SrZrAu2 in No. 123; PBEsol; heat of formation: -0.56 eV atom⁻¹
Na2CaHfTe4 in No. 10; r²SCAN (remark: without LO-TO splitting); top zone-centre optical mode: 208 1/cm
Hf2Ta3NbN6 in P-6m2; PET-OMAD-S (machine-learned potential); lowest zone-center optical phonon frequency (negative if imaginary): 62.82 1/cm
Ir3Au in No. 166, -1% (0001) biaxial strain; SevenNet-0 (machine-learned potential); lowest zone-center optical phonon frequency (negative if imaginary): 33.80 1/cm
AlInB2PAs3 in No. 8; PBEsol; bulk modulus K: 89 GPa
Ba2LuZrO6 in No. 12; r²SCAN; DOS near EF (about ±0.2 eV): 1.036 states/eV per atom
SrLaPt2P2 in No. 164; r²SCAN; atomic volume: 21.6 Å³ per atom
Zr3Zn in No. 47; r2SCAN-L; theoretical bandgap energy: 0.00 eV
Zr2NbMo5 in No. 12, lattice fixed to that of Ti2NbMo5; HSE06; DOS near EF (about ±0.2 eV): 0.704 states/eV per atom
ZnGe2O5 in No. 15; r²SCAN; theoretical direct band gap: 2.756 eV
BaZn2Sn3 in P6/mmm; SevenNet-0 (machine-learned potential); lowest zone-center optical phonon frequency (negative if imaginary): -30.72 1/cm
RaTiO3 in Pm-3m; HSE06+BSE; refractive index at 589 nm including excitonic effects: 2.776